Simulation summary

Sc2ZrZnC in P4/mmm
functional: HSE03
density of states N(E) averaged over approximately E_F ± 0.4 eV: 0.541 states/eV per atom
highest Gamma-point phonon wavenumber of the calculated cell: 570.6 cm-1

ScTiN in P-6m2
functional: HSE12s
V/N: 13.7 A^3/atom

In2GeBi2 in C2/m, in the In2SnBi2 lattice
functional: DFT (PBEsol)
remark: doubtful
density of states N(E) averaged over approximately E_F ± 0.2 eV: 0.383 states/eV per atom

Fr2Mn2BrCl5 in Amm2, +0.8% uniaxial strain along [100]
functional: DFT (PBEsol)
remark: not the ground state; without LO-TO splitting
ω_max(Γ): 267 cm-1

LuScTe2BrCl in Pmm2
functional: HSE06+D3
wavenumber of the lowest-lying optical phonon at the Brillouin zone centre (negative if imaginary): 46.90 cm-1

Rb2KAu3Bi2 in R-3m
functional: HSE12s
bulk modulus: 16 GPa

Rh3Sn in Pm-3m
functional: MACE-MPA-0 (machine-learned potential)
Θ_D (elastic): 349.6 K

RuPd3 in Pm-3m
functional: r²SCAN+rVV10
V/N: 14.3 A^3/atom